Calculated properties

PBEsol gives Ni2PtCoFe2 (P4mm, no. 99) a D(E) averaged from about 0.2 eV below to about 0.2 eV above E_F of 0.972 states/eV per atom, a spin polarization near the Fermi level of -59.02 %, an isotropic shear modulus μ (Hill approximation) of 91.39 GPa, a Young's modulus E in the Hill approximation of 241.6 GPa, an elastic tensor component C11 of 401.8 GPa and an elastic tensor component C12 of 111.6 GPa.

r2SCAN predicts that SnC (P63mc) has a volume of 16.1 Å3/atom.

HSE06 predicts that Pt5Rh (Cmmm, no. 65) ((010) biaxial strain, ε = -3%) has a computed bandgap of 0.00 eV.

optB88-vdW predicts that ordered Cd0.75Zn0.25O (Pm, no. 6) (+1.8% shear, axes [001] and [010]) has an E_strain of 0.262 meV per atom and a shear stress component of 0.319 GPa.